At the DFT-r2SCAN level, cubic Os$_{8}$Hf$_{5}$Ho$_{3}$ [No. 221] shows a shear modulus of 102.4 GPa and a Young's modulus of 263 GPa.

According to r2SCAN+U, monoclinic NiMg$_{2}$LiO$_{4}$ [No. 12] has a shear modulus of 111 GPa and a Young's modulus of 269 GPa.

According to DFT-r2SCAN, TiVPd2Si2 [P21/m] has a shear modulus of 88 GPa and a Young's modulus of 226 GPa.

At the r2SCAN+rVV10 level, monoclinic Sc$_{2}$SeS$_{2}$ [No. 12] shows a shear modulus of 42 GPa and a Young's modulus of 103 GPa.

At the r2SCAN+rVV10 level, BiAl3O6 [R-3] shows a shear modulus of 53 GPa and a Young's modulus of 127 GPa.

According to DFT-r2SCAN, cubic TiCo$_{2}$Ge [No. 225] has a shear modulus of 99 GPa and a Young's modulus of 255 GPa.

According to DFT-r2SCAN, orthorhombic WCoN$_{2}$ [No. 63] has a shear modulus of 99 GPa and a Young's modulus of 255 GPa.

According to DFT-r2SCAN, CrTa17N9 [Cm] has a shear modulus of 118 GPa and a Young's modulus of 310 GPa.